DFT results

| formula | symmetry | case | method | remark | result |
|---|---|---|---|---|---|
| Ti2CrN | No. 164 | on the lattice of Hf2CrN | PBEsol+DMFT | - | largest lasting moment of a d shell in the paramagnet 4.417 μB; largest instantaneous moment of a d shell 4.501 μB |
| 3R-MoS2 | - | -1.5% uniaxial strain along [11-20] | PBEsol+DMFT | - | largest lasting moment of a d shell in the paramagnet 0.059 μB; largest instantaneous moment of a d shell 1.726 μB |
| MnPt5 | No. 65 | +1% biaxial strain in the (010) plane | PBEsol+DMFT | - | largest lasting moment of a d shell in the paramagnet 3.975 μB; largest instantaneous moment of a d shell 4.075 μB |
| rutile VO2 | No. 136 | on the lattice of CrO2 | PBEsol+DMFT | - | largest lasting moment of a d shell in the paramagnet 0.721 μB; largest instantaneous moment of a d shell 1.569 μB; mass enhancement of the quasiparticles 2.242 |
| BaTiIrGa | F-43m | - | PBEsol+DMFT | - | largest lasting moment of a d shell in the paramagnet 0.121 μB; largest instantaneous moment of a d shell 1.694 μB; mass enhancement of the quasiparticles 1.163 |
| CoNi2 | I4/mmm | -1% biaxial strain in the (001) plane | PBEsol+DMFT | - | largest lasting moment of a d shell in the paramagnet 1.055 μB; largest instantaneous moment of a d shell 1.677 μB; mass enhancement of the quasiparticles 2.420 |
| Cu3Au-type VPt3 | - | -1% uniaxial strain along [111] | PBEsol+DMFT | - | largest lasting moment of a d shell in the paramagnet 1.363 μB; largest instantaneous moment of a d shell 2.220 μB; mass enhancement of the quasiparticles 2.111 |
| L12 Mn3Ge | No. 221 | -1% biaxial strain in the (001) plane | PBEsol+DMFT | - | largest lasting moment of a d shell in the paramagnet 2.792 μB; largest instantaneous moment of a d shell 3.167 μB |
| YNb2Al4 | I4/mmm | - | PBEsol+DMFT | - | largest lasting moment of a d shell in the paramagnet 0.129 μB; largest instantaneous moment of a d shell 1.759 μB; mass enhancement of the quasiparticles 1.076 |
| MoFe5 | No. 12 | - | PBEsol+DMFT | - | largest lasting moment of a d shell in the paramagnet 1.635 μB; largest instantaneous moment of a d shell 2.281 μB |
| PdAu4Sn | No. 12 | - | PBEsol+DMFT | - | largest lasting moment of a d shell in the paramagnet 0.013 μB; largest instantaneous moment of a d shell 0.630 μB; mass enhancement of the quasiparticles 1.007 |
| L12 FePt3 | - | -1.5% uniaxial strain along [110] | PBEsol+DMFT | not the ground state | largest lasting moment of a d shell in the paramagnet 2.896 μB; largest instantaneous moment of a d shell 3.037 μB |
| Heusler ScPd2In | No. 225 | - | PBEsol+DMFT | - | largest lasting moment of a d shell in the paramagnet 0.015 μB; largest instantaneous moment of a d shell 0.712 μB; mass enhancement of the quasiparticles 1.010 |
| Cr3N2 | No. 166 | - | PBEsol+DMFT | - | largest lasting moment of a d shell in the paramagnet 0.282 μB; largest instantaneous moment of a d shell 1.961 μB; mass enhancement of the quasiparticles 1.401 |
| VFeSb | No. 194 | - | PBEsol+DMFT | - | largest lasting moment of a d shell in the paramagnet 0.655 μB; largest instantaneous moment of a d shell 2.018 μB; mass enhancement of the quasiparticles 1.688 |
| Ti4N3 | Cmmm | - | PBEsol+DMFT | - | largest lasting moment of a d shell in the paramagnet 0.090 μB; largest instantaneous moment of a d shell 1.514 μB; mass enhancement of the quasiparticles 1.186 |
| ScPtPdIn | No. 216 | - | PBEsol+DMFT | - | largest lasting moment of a d shell in the paramagnet 0.016 μB; largest instantaneous moment of a d shell 0.697 μB; mass enhancement of the quasiparticles 1.006 |
| V4NiZn | No. 123 | - | PBEsol+DMFT | - | largest lasting moment of a d shell in the paramagnet 0.292 μB; largest instantaneous moment of a d shell 1.928 μB; mass enhancement of the quasiparticles 1.342 |
| ZrRhSb | F-43m | +0.5% biaxial strain in the (110) plane | PBEsol+DMFT | - | largest lasting moment of a d shell in the paramagnet 0.000 μB; largest instantaneous moment of a d shell 1.172 μB |
| PdNiSb | No. 216 | on the lattice of AuNiSb | PBEsol+DMFT | - | largest lasting moment of a d shell in the paramagnet 0.112 μB; largest instantaneous moment of a d shell 0.987 μB; mass enhancement of the quasiparticles 1.347 |
| V4CN | No. 12 | on the lattice of Ta4CN | PBEsol+DMFT | - | largest lasting moment of a d shell in the paramagnet 0.324 μB; largest instantaneous moment of a d shell 1.936 μB; mass enhancement of the quasiparticles 1.448 |
| CaRu2GeAs | No. 107 | -0.5% biaxial strain in the (100) plane | PBEsol+DMFT | - | largest lasting moment of a d shell in the paramagnet 0.088 μB; largest instantaneous moment of a d shell 1.430 μB; mass enhancement of the quasiparticles 1.119 |
| Ba2LaRuO6 | No. 2 | at 8 GPa | PBEsol+DMFT | not the ground state | largest lasting moment of a d shell in the paramagnet 2.353 μB; largest instantaneous moment of a d shell 2.669 μB |
| Co2Ni3Ag | No. 123 | +1.5% biaxial strain in the (001) plane, other dimensions held | PBEsol+DMFT | - | largest lasting moment of a d shell in the paramagnet 1.390 μB; largest instantaneous moment of a d shell 1.788 μB; mass enhancement of the quasiparticles 3.591 |
| WVS3Se | No. 156 | +1% biaxial strain in the (0001) plane | PBEsol+DMFT | - | largest lasting moment of a d shell in the paramagnet 0.533 μB; largest instantaneous moment of a d shell 1.828 μB; mass enhancement of the quasiparticles 1.518 |
| CaInCrF6 | P312 | on the lattice of CaInVF6 | PBEsol+DMFT | - | largest lasting moment of a d shell in the paramagnet 2.938 μB; largest instantaneous moment of a d shell 3.019 μB |
| A15 Nb3In | - | at 6 GPa | PBEsol+DMFT | - | largest lasting moment of a d shell in the paramagnet 0.190 μB; largest instantaneous moment of a d shell 1.749 μB; mass enhancement of the quasiparticles 1.139 |
| Ta2W4Mo | No. 166 | -0.8% uniaxial strain along [0001] | PBEsol+DMFT | - | largest lasting moment of a d shell in the paramagnet 0.000 μB; largest instantaneous moment of a d shell 1.707 μB; mass enhancement of the quasiparticles 1.011 |
| Nb2H | No. 21 | - | PBEsol+DMFT | - | largest lasting moment of a d shell in the paramagnet 0.074 μB; largest instantaneous moment of a d shell 1.728 μB; mass enhancement of the quasiparticles 1.106 |
| FeAu2Rh | No. 119 | at 4 GPa | PBEsol+DMFT | - | largest lasting moment of a d shell in the paramagnet 2.833 μB; largest instantaneous moment of a d shell 2.967 μB |
| LiSrCuF6 | P312 | - | PBEsol+DMFT | - | largest lasting moment of a d shell in the paramagnet 1.791 μB; largest instantaneous moment of a d shell 1.840 μB |
| Ba3RhO6 | No. 12 | - | PBEsol+DMFT | not the ground state | largest lasting moment of a d shell in the paramagnet 1.880 μB; largest instantaneous moment of a d shell 2.309 μB |